Simulation summary

Compound, Space group, Method, Result
YOsB4, Pbam, DFT-r2SCAN, D(E_F) with spin-orbit interaction 0.14 per eV per atom; SOC-corrected cohesive energy 6.73 eV atom⁻¹
Y3Pt7Cu2, R-3m, DFT-r2SCAN, D(E_F) with spin-orbit interaction 0.63 per eV per atom; SOC-corrected cohesive energy 5.59 eV atom⁻¹
Ni5PtAl2, Pbam, DFT-r2SCAN, D(E_F) with spin-orbit interaction 0.49 per eV per atom; SOC-corrected cohesive energy 4.89 eV atom⁻¹
CaSn, I4/mmm, DFT-r2SCAN, D(E_F) with spin-orbit interaction 0.34 per eV per atom
CeZnSbO, P4/nmm, DFT-r2SCAN, D(E_F) with spin-orbit interaction 0.04 per eV per atom
CoRh6Pt, C2/m, DFT-r2SCAN, D(E_F) with spin-orbit interaction 1.22 per eV per atom; SOC-corrected cohesive energy 5.16 eV atom⁻¹
CaPt2Ga4, Pnma, DFT-r2SCAN, D(E_F) with spin-orbit interaction 0.37 per eV per atom
Y5Bi4Sb, Immm, r2SCAN+rVV10, D(E_F) with spin-orbit interaction 0.15 per eV per atom
Pt2Ag5, C2/m, DFT-r2SCAN, D(E_F) with spin-orbit interaction 0.29 per eV per atom
Sr4AuIn3, P4/mmm, DFT-r2SCAN, D(E_F) with spin-orbit interaction 0.55 per eV per atom
ScCrIr4Ga2, P4/mmm, DFT-r2SCAN, D(E_F) with spin-orbit interaction 0.35 per eV per atom
Hf2Ru3Sn, P4/mmm, DFT-r2SCAN, D(E_F) with spin-orbit interaction 0.21 per eV per atom
PdPtBi, C2/m, DFT-r2SCAN, D(E_F) with spin-orbit interaction 0.56 per eV per atom
Sc3ZrSn2N2, P3m1, DFT-r2SCAN, D(E_F) with spin-orbit interaction 0.37 per eV per atom
CrAu5, Cm, DFT-r2SCAN, D(E_F) with spin-orbit interaction 0.34 per eV per atom
Mn2HfAl, Fm-3m, DFT-r2SCAN, D(E_F) with spin-orbit interaction 0.82 per eV per atom; SOC-corrected cohesive energy 4.22 eV atom⁻¹
Pu4PS3, I4/mmm, DFT-r2SCAN, D(E_F) with spin-orbit interaction 1.01 per eV per atom
Ca3In2Sn3, Cmcm, DFT-r2SCAN, D(E_F) with spin-orbit interaction 0.52 per eV per atom
TiAu6In, C2/m, DFT-r2SCAN, D(E_F) with spin-orbit interaction 0.27 per eV per atom
Ca3Ir2As3, Cmcm, DFT-r2SCAN, D(E_F) with spin-orbit interaction 0.47 per eV per atom
Hf2Nb4Al3C3, C2/c, DFT-r2SCAN, D(E_F) with spin-orbit interaction 0.31 per eV per atom; SOC-corrected cohesive energy 6.60 eV atom⁻¹
Ba2Au4AlSn3, P-4m2, DFT-r2SCAN, D(E_F) with spin-orbit interaction 0.42 per eV per atom
MnPd4Pt2, P1, DFT-r2SCAN, D(E_F) with spin-orbit interaction 1.20 per eV per atom
PtAg3Au4, I4/mmm, DFT-r2SCAN, D(E_F) with spin-orbit interaction 0.31 per eV per atom
Tl5Mg3Cl12, P-62m, r2SCAN+rVV10, D(E_F) with spin-orbit interaction 0.25 per eV per atom
HfCoSn, F-43m, DFT-r2SCAN, D(E_F) with spin-orbit interaction 1.24 per eV per atom
ScHfSb, P4/nmm, DFT-r2SCAN, D(E_F) with spin-orbit interaction 0.82 per eV per atom
CoAuZn5, P4/mmm, DFT-r2SCAN, D(E_F) with spin-orbit interaction 0.35 per eV per atom
TaCuSn2, P4/nmm, DFT-r2SCAN, D(E_F) with spin-orbit interaction 0.26 per eV per atom
La2Au2Zn, P4/mbm, DFT-r2SCAN, D(E_F) with spin-orbit interaction 0.84 per eV per atom
Pd12PtSn3, P4/mmm, DFT-r2SCAN, D(E_F) with spin-orbit interaction 0.48 per eV per atom
W4Cr2Al3C3, C2/c, DFT-r2SCAN, D(E_F) with spin-orbit interaction 0.41 per eV per atom; SOC-corrected cohesive energy 5.96 eV atom⁻¹